formula, system, method, remark, result
dried amorphous SiO₂ surface exposing strained silicon atoms and bearing 1.4 free OH groups per square nanometer, "band of the Si-O stretch of O bonded to Hf and Si (mixed with the Hf-O stretch of O bonded to Hf and Si; one mode per cell) at the reacting site after the step O-H* + HfCl4 → O-HfCl3* + HCl, 1.5 nm² cell", DFT (PBEsol), "not checked against measurements; one small patch, and a learned potential made the glass; the product may have lower forms; rough, from few k-points", IR band intensity per simulation cell (sum over both field directions parallel to the surface) 800 km/mol
Si(001)-2×1 with adsorbed H on all spectator sites, "band of the antisymmetric stretch of H bonded to Ge and Si (one mode per cell) at the reacting site after the step Cl* + H* → HCl(g) (with both atoms from the first of two neighbouring top atoms that aren't dimerised (SiH-Cl and GeH-H); each site atom also has an outer H), 2.4 nm² cell", rev-vdW-DF2, not checked against measurements; the product may have lower forms, surface-normal component of the infrared intensity per cell 6.4 km/mol